| Compound | Case | Method | Remark | Only stable charge state within the gap of amorphous InGaZn$_4$O$_7$ [e] |
|---|---|---|---|---|
| zinc substituting for aluminum near the interface of amorphous Al$_2$O$_3$ on amorphous InGaZn$_4$O$_7$ | interface 2, depth 0.9 Å into a-Al$_2$O$_3$, 5 oxygen neighbors | r2SCAN | one site in one model; shallow levels aren't counted | -1 |